Calculated properties

Calculations on electron transport in Ba₂Mg₂Sb₃ (C2/m) with HSE06 + SOC yield a Seebeck coefficient at 600 K and a carrier concentration of 1e+18 cm⁻³ of -542 uV/K, a Seebeck coefficient at 600 K and a carrier concentration of 1e+19 cm⁻³ of -366 uV/K, a Seebeck coefficient at 600 K and a carrier concentration of 1e+20 cm⁻³ of -171 uV/K and a Seebeck coefficient at 600 K and a carrier concentration of 1e+21 cm⁻³ of -30 uV/K. With r²SCAN + SOC, we obtain for hole transport in Li₂BaMg(PO₄)₂ (P-3) a Seebeck coefficient at 600 K and a carrier concentration of 1e+18 cm⁻³ of 839 uV/K, a Seebeck coefficient at 600 K and a carrier concentration of 1e+19 cm⁻³ of 641 uV/K, a Seebeck coefficient at 600 K and a carrier concentration of 1e+20 cm⁻³ of 443 uV/K and a Seebeck coefficient at 600 K and a carrier concentration of 1e+21 cm⁻³ of 246 uV/K. With r²SCAN + SOC, we obtain for hole transport in Hf₂TiS₆ (C2/m) (remark: The undoped crystal's own electrons and holes change the coefficient by 10 μV/K or more up to 10¹⁸ per cm³ at 600 K and up to 10¹⁹ at 900 K, and the second set's often at heavier doping and lower temperature too. Those values hang on the gap, and on giving electrons and holes the same relaxation time. r2SCAN usually makes a gap too narrow. HSE06 gives these bands a gap of 1.28 eV) a Seebeck coefficient at 600 K and a carrier concentration of 1e+18 cm⁻³ of 576 uV/K, a Seebeck coefficient at 600 K and a carrier concentration of 1e+19 cm⁻³ of 460 uV/K, a Seebeck coefficient at 600 K and a carrier concentration of 1e+20 cm⁻³ of 265 uV/K and a Seebeck coefficient at 600 K and a carrier concentration of 1e+21 cm⁻³ of 98 uV/K. With HSE06 + SOC, we obtain for electron transport in monoclinic arsenic triselenide (P2₁/c) a Seebeck coefficient at 600 K and a carrier concentration of 1e+18 cm⁻³ of -688 uV/K, a Seebeck coefficient at 600 K and a carrier concentration of 1e+19 cm⁻³ of -490 uV/K, a Seebeck coefficient at 600 K and a carrier concentration of 1e+20 cm⁻³ of -293 uV/K and a Seebeck coefficient at 600 K and a carrier concentration of 1e+21 cm⁻³ of -103 uV/K.